DFT results

Formula, Theory, Remark, Work per unit area to rigidly separate the interface [J/m²], Interface distance d [Å], WF of the contact [eV], ΔE_vac on adding the sheet [eV]
Cu(111)/monolayer ZrS₃ junction, r²SCAN+rVV10, the sheet didn't stay whole, 1.93, 2.19, 4.89, -0.0261
monolayer ZrS2 on Os(0001), r²SCAN+rVV10, -, 1.70, 2.22, 5.39, -0.0777
monolayer BiOCl on Cu(111), r²SCAN+rVV10, -, 0.414, 2.67, 4.88, -0.491
monolayer ZrSe2 on Rh(110), r²SCAN+rVV10, the sheet didn't stay whole, 2.02, 2.00, 4.54, 0.492
Pt(111)/monolayer ZrS₃ junction, r²SCAN+rVV10, -, 1.07, 2.42, 5.85, -1.01
monolayer ZrSe2 on In(101), r²SCAN+rVV10, -, 0.546, 2.98, 3.93, 1.12
Rh(100)/monolayer ZrSe₃ junction, r²SCAN+rVV10, the sheet didn't stay whole, 2.32, 2.26, 5.19, -0.279
Ti(101̄0)/monolayer WSe₂ junction, r²SCAN+rVV10, the sheet didn't stay whole, 2.14, 2.09, 3.97, 0.373